DFT results

V_O–2H complex near the interface of a-Al$_2$O$_3$ on a-InGaZnO$_4$, 2.4 Å from interface 1 on the amorphous InGaZnO$_4$ side by DFT-r2SCAN (remark: one site in one model; a nearby site is lower; a lower state of another sort isn't counted; a lower structure may be missing; the passivant doesn't stay bonded at the defect; includes a wider rearrangement of the stack; not checked against measurements) -> binding energy, positive = bound, referenced to 2 separate H interstitial atoms 4.7 Å into the amorphous InGaZnO$_4$, at E$_F$ = E$_V$(a-InGaZnO$_4$) -1.10 eV, E$_b$ (positive = bound) vs. 2 isolated interstitial H atoms 4.7 Å into a-InGaZnO$_4$, E$_F$ at midgap of a-InGaZnO$_4$ -1.10 eV